DFT results

| compound | space group | system | theory | remark | result |
|---|---|---|---|---|---|
| Sc2IrCu | Fm-3m, cubic | neutral Sc vacancy (V_Sc), 32-atom cell | DFT (r2SCAN) | - | electronic DOS in a window of about ±0.4 eV centered on the Fermi energy 0.561 states/eV per atom |
| CrIr4 | I4/m, tetragonal | - | PBEsol+DMFT | - | maximum long-time d-shell magnetic moment in the paramagnetic phase 0.717 μB; largest instantaneous d-shell moment m_inst 2.176 μB; quasiparticle mass enhancement 1.307 |
| VBr2I | Cmcm, orthorhombic | S substituting for Br (S_Br), 1 in 16 | DFT (LDA) | - | electronic DOS in a window of about ±0.4 eV centered on the Fermi energy 0.658 states/eV per atom; spin polarization around the Fermi energy 84.23 %; total spin moment m_s of the cell 14.97 μB; largest on-site spin moment 2.055 μB |
| In3P2As | Pm | neutral In interstitial, 24-atom cell | MS1 | - | calculated HOMO-LUMO gap 0.000 eV |
| CaAg2S2 | P-3m1 | (11-20) surface, 10.3 Å film | hybrid DFT (HSE06) | - | γ_surf 0.61 J/m2 |
| monoclinic NbTe2 | C2/m | Au substituting for Nb (site 2 of 2), 1 in 9 | r²SCAN+D3(BJ)-ATM | doubtful: it includes the strain energy of another functional's geometry | substitution energy 2.06 eV |
| K2ScRuO6 | Fm-3m | La substituting for Sc, 1 in 4 | r²SCAN+SOC | - | substitution energy 2.11 eV |
| PbSnSTe | Cm | - | DFT (r2SCAN) | - | formation energy -0.45 eV per atom |